First-principles data

r2SCAN-D4//ωB97X-D3(BJ) gives the gas-phase dissociative ionization e⁻ + CH3C≡CH → CH3CC⁺ (rearranged) + H + 2 e⁻ (parent molecule: propyne) a thermodynamic threshold (T = 0 K) of 14.31 eV. ωB97M-V//ωB97X-D3(BJ) predicts that ion-pair production in the gas phase (e + W(C₆H₆)(CO)₃ → C₆H₆⁺ + W(CO)₃⁻ + e) (remark: not checked against measurements) has a thermodynamic threshold (T = 0 K) of 10.83 eV. r2SCAN-D4//ωB97X-D3(BJ) predicts that the gas-phase electron-impact dissociative ionization La(CF₃)₂ + e⁻ → La(CF₃)⁺ (rearranged) + CF₃ + 2e⁻ (remark: not checked against measurements; the neutral has a lower form) has a thermodynamic threshold (T = 0 K) of 6.87 eV. B2GP-PLYP-D3(BJ)//ωB97X-D3(BJ) predicts that the electron-induced dipolar dissociation of gaseous AlFBr into Br⁻ and AlF⁺ (remark: not checked against measurements) has a thermodynamic threshold (T = 0 K) of 8.57 eV. B2GP-PLYP-D3(BJ)//ωB97X-D3(BJ) gives the gas-phase dissociative electron attachment e⁻ + TeEtF → TeF⁻ + C2H5 (remark: not checked against measurements) a thermodynamic threshold (T = 0 K) of 0.12 eV. r2SCAN-D4//ωB97X-D3(BJ) gives the gas-phase dissociative electron attachment e⁻ + ZrO2 → ZrO⁻ + O (remark: not checked against measurements) a thermodynamic threshold (T = 0 K) of 5.55 eV. CCSD(T)//ωB97X-D3(BJ) predicts that the electron-attachment-induced cleavage of vapor-phase SnFBr into neutral SnBr and the atomic fluorine anion (remark: not checked against measurements) has a thermodynamic threshold (T = 0 K) of 1.72 eV. B2GP-PLYP-D3(BJ)//ωB97X-D3(BJ) gives the gas-phase ion-pair formation e⁻ + SnH3(vinyl) → SnH2(vinyl)⁺ + H⁻ + e⁻ (remark: not checked against measurements) a thermodynamic threshold (T = 0 K) of 9.54 eV. CCSD(T)//ωB97X-D3(BJ) gives the gas-phase dissociative electron attachment e⁻ + Sn(OtBu) → Sn + OtBu⁻ (remark: not checked against measurements; an atom's spin-orbit lowering may be too small) a thermodynamic threshold (T = 0 K) of 1.42 eV. B2GP-PLYP-D3(BJ)//ωB97X-D3(BJ) predicts that the gas-phase dissociative electron attachment e⁻ + InH2(NMe3) → InH(NMe3) + H⁻ (remark: not checked against measurements) has a thermodynamic threshold (T = 0 K) of 1.03 eV. B2GP-PLYP-D3(BJ)//ωB97X-D3(BJ) gives the formation of the ScCl₂⁺/SiH₃⁻ ion pair in electron collisions with free Sc(SiH₃)Cl₂ molecules (remark: not checked against measurements) a thermodynamic threshold (T = 0 K) of 8.29 eV. r2SCAN-D4//ωB97X-D3(BJ) gives the formation of the SiH₃⁺/OAc⁻ ion pair in electron collisions with free SiH₃(OAc) molecules (remark: not checked against measurements) a thermodynamic threshold (T = 0 K) of 9.83 eV. B2GP-PLYP-D3(BJ)//ωB97X-D3(BJ) gives the reaction AlH₃(py)(g) + e⁻ → AlH₃⁻(g) + C5H5N(g) (py: pyridine) (remark: not checked against measurements) a thermodynamic threshold (T = 0 K) of 0.99 eV. CCSD(T)//ωB97X-D3(BJ) predicts that the gas-phase EI fragmentation pathway RhBr(CO)₂ + e⁻ → [RhBr(CO)]⁺ + CO + 2e⁻ (remark: not checked against measurements) has a thermodynamic threshold (T = 0 K) of 10.91 eV. B2GP-PLYP-D3(BJ)//ωB97X-D3(BJ) predicts that the gas-phase electron-impact dissociative ionization e + BHF₂ → BHF⁺ + F + 2e (remark: not checked against measurements) has a thermodynamic threshold (T = 0 K) of 15.28 eV. r2SCAN-D4//ωB97X-D3(BJ) predicts that the gas-phase electron-impact dissociative ionization e + MnI(CO) → Mn(CO)⁺ + I + 2e (remark: not checked against measurements) has a thermodynamic threshold (T = 0 K) of 10.18 eV. r2SCAN-D4//ωB97X-D3(BJ) predicts that the gas-phase dissociative ionization e⁻ + GaCl(OMe) → Ga(OMe)⁺ + Cl + 2 e⁻ (remark: not checked against measurements) has a thermodynamic threshold (T = 0 K) of 11.31 eV. ωB97M-V//ωB97X-D3(BJ) predicts that the gas-phase ion-pair formation e⁻ + Mo(NCMe)2 → Mo(NCMe)⁻ + MeCN⁺ + e⁻ (NCMe: acetonitrile) (remark: not checked against measurements; a ground state's spin is unsure) has a thermodynamic threshold (T = 0 K) of 11.71 eV. CCSD(T)//ωB97X-D3(BJ) gives the gas-phase ion-pair formation e⁻ + AlCl2(SMe) → AlCl2⁺ + SMe⁻ + e⁻ (remark: not checked against measurements) a thermodynamic threshold (T = 0 K) of 9.83 eV. ωB97M-V//ωB97X-D3(BJ) gives the gas-phase dissociative electron attachment e⁻ + SiMe2(OSiH3) → SiMe2⁻ + SiH3O (remark: not checked against measurements) a thermodynamic threshold (T = 0 K) of 4.07 eV. CCSD(T)//ωB97X-D3(BJ) gives the gas-phase ion-pair formation e⁻ + InMe3(C2H4) → InMe3⁻ + C2H4⁺ + e⁻ (remark: not checked against measurements) a thermodynamic threshold (T = 0 K) of 10.47 eV. B2GP-PLYP-D3(BJ)//ωB97X-D3(BJ) predicts that the gas-phase electron-impact dissociative ionization Ir(PF₃) + e⁻ → Ir⁺ + PF₃ + 2e⁻ (remark: not checked against measurements; a ground state's spin is unsure) has a thermodynamic threshold (T = 0 K) of 11.60 eV. PBE0-D3(BJ)//ωB97X-D3(BJ) gives the gas-phase electron-impact dissociative ionization In(OH) + e⁻ → In⁺ + OH + 2e⁻ (remark: not checked against measurements) a thermodynamic threshold (T = 0 K) of 9.70 eV. B2GP-PLYP-D3(BJ)//ωB97X-D3(BJ) predicts that the gas-phase dissociative electron attachment e⁻ + SbH2Et → SbH2⁻ + C2H5 (remark: not checked against measurements) has a thermodynamic threshold (T = 0 K) of 0.97 eV. ωB97M-V//ωB97X-D3(BJ) gives the gas-phase reaction e + HfCl₃(OCH₂CF₃) → HfCl₂(OCH₂CF₃)⁺ + Cl + 2e with rearrangement of the fragment ion (remark: not checked against measurements) a thermodynamic threshold (T = 0 K) of 11.93 eV. B2GP-PLYP-D3(BJ)//ωB97X-D3(BJ) gives the gas-phase dissociative ionization e⁻ + NiPr2 → NiPr + iPr⁺ + 2 e⁻ (parent molecule: diisopropylaminyl radical) (remark: not checked against measurements) a thermodynamic threshold (T = 0 K) of 10.33 eV. ωB97M-V//ωB97X-D3(BJ) gives the reaction LuCl₂(g) + e⁻ → LuCl⁻(g) + Cl(g) (remark: not checked against measurements) a thermodynamic threshold (T = 0 K) of 4.15 eV. B2GP-PLYP-D3(BJ)//ωB97X-D3(BJ) predicts that the gas-phase ion-pair formation e⁻ + TiMe → Ti⁺ + CH3⁻ + e⁻ (remark: not checked against measurements) has a thermodynamic threshold (T = 0 K) of 8.86 eV. r2SCAN-D4//ωB97X-D3(BJ) gives electron ionization of gaseous GeF(NH₂)₃ with neutral loss of GeF(NH₂)₂ to leave NH₂⁺ and 2 free electrons (remark: not checked against measurements) a thermodynamic threshold (T = 0 K) of 14.59 eV. PBE0-D3(BJ)//ωB97X-D3(BJ) predicts that the electron-induced dipolar dissociation of gaseous WFCl₄ into Cl⁻ and WFCl₃⁺ (remark: not checked against measurements) has a thermodynamic threshold (T = 0 K) of 7.73 eV. r2SCAN-D4//ωB97X-D3(BJ) predicts that the reaction PHF(g) + e⁻ → PH⁻(g) + F(g) (remark: not checked against measurements) has a thermodynamic threshold (T = 0 K) of 3.70 eV. PBE0-D3(BJ)//ωB97X-D3(BJ) predicts that the gas-phase dissociative ionization e⁻ + Zn(OEt) → Zn + OEt⁺ (rearranged) + 2 e⁻ (remark: not checked against measurements) has a thermodynamic threshold (T = 0 K) of 7.48 eV.